N at an interstitial site (Nᵢ) in Zr₆O₁₁ (Pmm2) was studied in the study of a defect (r2SCAN, against HSE06's band edges), where its interstitial E_f at EF = Eg/2 (elemental chemical potential) equals -4.08 eV.
Mn at an interstitial site (Mnᵢ) in InAsSe₃ (Cmc2₁) was studied in the study of a defect (r2SCAN+rVV10, against HSE06's band edges), where its interstitial E_f at EF = Eg/2 (elemental chemical potential) equals -0.73 eV.
Mg at an interstitial site (Mgᵢ) in delta′-SrSiO₃ was studied in the study of a defect (r2SCAN, against HSE06's band edges), where its interstitial E_f at EF = Eg/2 (elemental chemical potential) equals -0.04 eV.